PbCdTeO6 (space group P312) | r²SCAN+rVV10 | V/N 13.3 Å³ per atom
Sr23LaPaTe7O48 (space group P-1) | r²SCANh | V/N 15.0 Å³ per atom